Calculated properties

HfRh$_{3}$Al$_{2}$ [P4/mmm] was studied in DFT (r2SCAN), where its mean Bader charge on hafnium atoms equals 1.57 e, its mean Bader charge on rhodium atoms equals -1.87 e and its mean Bader charge on aluminum atoms equals 2.02 e. C14H14N2NiO5S2 [P-1] was studied in r2SCAN+rVV10, where its mean Bader charge on nitrogen atoms equals -1.32 e, its mean Bader charge on hydrogen atoms equals 0.17 e, its mean Bader charge on nickel atoms equals 1.30 e, its mean Bader charge on carbon atoms equals 0.35 e, its mean Bader charge on oxygen atoms equals -1.25 e and its mean Bader charge on sulfur atoms equals 0.18 e. Within DFT (r2SCAN), Mg5SnO4(BO3)2 [C2/m] is found to have a mean Bader charge on magnesium atoms of 1.76 e, a mean Bader charge on tin atoms of 2.54 e, a mean Bader charge on boron atoms of 2.41 e and a mean Bader charge on oxygen atoms of -1.62 e. Within DFT (r2SCAN), SrAgF$_{6}$ [R-3m] is found to have a mean Bader charge on silver atoms of 1.77 e, a mean Bader charge on strontium atoms of 1.78 e and a mean Bader charge on fluorine atoms of -0.59 e. Within r2SCAN+rVV10, Ge2SiS4 [P21/c] is found to have a mean Bader charge on germanium atoms of 0.93 e, a mean Bader charge on silicon atoms of 2.70 e and a mean Bader charge on sulfur atoms of -1.14 e. Within r2SCAN+rVV10, C$_{26}$H$_{18}$Br$_{2}$Cl$_{2}$CuN$_{4}$O$_{6}$S$_{2}$ [P-1] is found to have a mean Bader charge on nitrogen atoms of -0.86 e, a mean Bader charge on hydrogen atoms of 0.14 e, a mean Bader charge on copper atoms of 1.14 e, a mean Bader charge on carbon atoms of 0.09 e, a mean Bader charge on oxygen atoms of -1.32 e and a mean Bader charge on sulfur atoms of 3.00 e. Within r2SCAN+rVV10, KTlGeTe$_{3}$ [P-1] is found to have a mean Bader charge on potassium atoms of 0.81 e, a mean Bader charge on thallium atoms of 0.42 e, a mean Bader charge on germanium atoms of 0.43 e and a mean Bader charge on tellurium atoms of -0.55 e. Within r2SCAN+U, CeMoO4Cl [Pc] is found to have a mean Bader charge on cerium atoms of 2.25 e, a mean Bader charge on molybdenum atoms of 2.84 e, a mean Bader charge on oxygen atoms of -1.08 e and a mean Bader charge on chlorine atoms of -0.75 e. Rb$_{2}$NiBr$_{6}$ [Fm-3m] was studied in r2SCAN+U+rVV10, where its mean Bader charge on rubidium atoms equals 0.85 e, its mean Bader charge on nickel atoms equals 0.92 e and its mean Bader charge on bromine atoms equals -0.44 e. Within r2SCAN+rVV10, RbAg3ZrSe4 [P-43m] is found to have a mean Bader charge on rubidium atoms of 0.82 e, a mean Bader charge on silver atoms of 0.27 e, a mean Bader charge on zirconium atoms of 1.88 e and a mean Bader charge on selenium atoms of -0.88 e. Within r2SCAN+rVV10, AuSb2Te [R-3m] is found to have a mean Bader charge on gold atoms of -0.68 e, a mean Bader charge on antimony atoms of 0.48 e and a mean Bader charge on tellurium atoms of -0.28 e. Within DFT (r2SCAN), YNi$_{4}$B$_{2}$ [P4$_{2}$/mnm] is found to have a mean Bader charge on yttrium atoms of 1.72 e, a mean Bader charge on nickel atoms of -0.15 e and a mean Bader charge on boron atoms of -0.55 e. Within DFT (r2SCAN), MgPd2Al2 [P4/mbm] is found to have a mean Bader charge on magnesium atoms of 1.57 e, a mean Bader charge on palladium atoms of -2.29 e and a mean Bader charge on aluminum atoms of 1.50 e. Within DFT (r2SCAN), LaVSn [P4/nmm] is found to have a mean Bader charge on lanthanum atoms of 1.31 e, a mean Bader charge on vanadium atoms of 0.39 e and a mean Bader charge on tin atoms of -1.69 e. Sc$_{3}$TaNb$_{2}$C$_{6}$ [C2/m] was studied in DFT (r2SCAN), where its mean Bader charge on scandium atoms equals 1.72 e, its mean Bader charge on tantalum atoms equals 2.09 e, its mean Bader charge on niobium atoms equals 1.95 e and its mean Bader charge on carbon atoms equals -1.86 e. ordered Cs$_{0.5}$Na$_{0.5}$N$_{2}$ [I4$_{1}$/amd] was studied in DFT (r2SCAN), where its mean Bader charge on cesium atoms equals 0.77 e, its mean Bader charge on sodium atoms equals 0.91 e and its mean Bader charge on nitrogen atoms equals -0.42 e. CoSb2S2O4F12 [P-1] was studied in r2SCAN+U+rVV10, where its mean Bader charge on cobalt atoms equals 1.58 e, its mean Bader charge on antimony atoms equals 3.40 e, its mean Bader charge on sulfur atoms equals 2.54 e, its mean Bader charge on oxygen atoms equals -1.24 e and its mean Bader charge on fluorine atoms equals -0.71 e. Within DFT (r2SCAN), La2Ir4BiSb3 [P-4m2] is found to have a mean Bader charge on lanthanum atoms of 1.63 e, a mean Bader charge on iridium atoms of -1.13 e, a mean Bader charge on bismuth atoms of 0.38 e and a mean Bader charge on antimony atoms of 0.30 e. Within DFT (r2SCAN), VRuRh [P63/mmc] is found to have a mean Bader charge on vanadium atoms of 1.23 e, a mean Bader charge on ruthenium atoms of -0.41 e and a mean Bader charge on rhodium atoms of -0.82 e. Within DFT (r2SCAN), pyrochlore-type PbTcO$_{3}$ is found to have a mean Bader charge on lead atoms of 1.10 e, a mean Bader charge on technetium atoms of 2.27 e and a mean Bader charge on oxygen atoms of -1.12 e. Within r2SCAN+rVV10, C$_{6}$H$_{6}$LaNO$_{8}$S [P-1] is found to have a mean Bader charge on nitrogen atoms of -0.71 e, a mean Bader charge on hydrogen atoms of 0.31 e, a mean Bader charge on lanthanum atoms of 2.34 e, a mean Bader charge on carbon atoms of 0.44 e, a mean Bader charge on oxygen atoms of -1.27 e and a mean Bader charge on sulfur atoms of 4.08 e. Within DFT (r2SCAN), Ba2ReO3N [Cmcm] is found to have a mean Bader charge on barium atoms of 1.52 e, a mean Bader charge on rhenium atoms of 2.22 e, a mean Bader charge on oxygen atoms of -1.33 e and a mean Bader charge on nitrogen atoms of -1.29 e. Rb$_{3}$Cu$_{2}$NiCl$_{9}$ [P-3m1] was studied in r2SCAN+U, where its mean Bader charge on rubidium atoms equals 0.87 e, its mean Bader charge on copper atoms equals 0.95 e, its mean Bader charge on nickel atoms equals 1.18 e and its mean Bader charge on chlorine atoms equals -0.63 e. C10H6ClNO [P21/c] was studied in r2SCAN+rVV10, where its mean Bader charge on carbon atoms equals 0.22 e, its mean Bader charge on hydrogen atoms equals 0.09 e, its mean Bader charge on oxygen atoms equals -1.18 e, its mean Bader charge on nitrogen atoms equals -1.29 e and its mean Bader charge on chlorine atoms equals -0.25 e. Within r2SCAN+rVV10, CsTlO [C2/m] is found to have a mean Bader charge on cesium atoms of 0.77 e, a mean Bader charge on thallium atoms of 0.47 e and a mean Bader charge on oxygen atoms of -1.24 e. Ti6PtZn5 [Cmmm] was studied in DFT (r2SCAN), where its mean Bader charge on titanium atoms equals 1.09 e, its mean Bader charge on platinum atoms equals -2.08 e and its mean Bader charge on zinc atoms equals -0.89 e. Co$_{3}$RhAl$_{4}$ [P4/mmm] was studied in DFT (r2SCAN), where its mean Bader charge on cobalt atoms equals -1.98 e, its mean Bader charge on rhodium atoms equals -2.14 e and its mean Bader charge on aluminum atoms equals 2.02 e. ordered YIr$_{2}$Ge$_{1.5}$Si$_{0.5}$ [P-4m2] was studied in DFT (r2SCAN), where its mean Bader charge on yttrium atoms equals 1.83 e, its mean Bader charge on iridium atoms equals -1.39 e, its mean Bader charge on germanium atoms equals 0.31 e and its mean Bader charge on silicon atoms equals 0.96 e. Within DFT (r2SCAN), Cs$_{3}$Ac(PO$_{4}$)$_{2}$ [P2$_{1}$/m] is found to have a mean Bader charge on cesium atoms of 0.87 e, a mean Bader charge on actinium atoms of 2.41 e, a mean Bader charge on phosphorus atoms of 3.84 e and a mean Bader charge on oxygen atoms of -1.59 e. Within r2SCAN+rVV10, Ac2CdN2Br2 [C2/m] is found to have a mean Bader charge on cadmium atoms of 0.85 e, a mean Bader charge on actinium atoms of 2.06 e, a mean Bader charge on nitrogen atoms of -1.68 e and a mean Bader charge on bromine atoms of -0.80 e. Within DFT (r2SCAN), SrAl$_{2}$Sb$_{2}$O$_{7}$ [R32] is found to have a mean Bader charge on strontium atoms of 1.71 e, a mean Bader charge on aluminum atoms of 2.56 e, a mean Bader charge on antimony atoms of 1.87 e and a mean Bader charge on oxygen atoms of -1.51 e. Nb$_{6}$VFe [I4/mmm] was studied in DFT (r2SCAN), where its mean Bader charge on niobium atoms equals 0.10 e, its mean Bader charge on vanadium atoms equals 0.22 e and its mean Bader charge on iron atoms equals -0.81 e.